formula; space group; functional; mixing energy relative to In2GaAl3P6 and Sc2GaAl3P6 in the P31m structure [meV per atom]
Al3GaInP6Sc; P3; r2SCANh; 2.093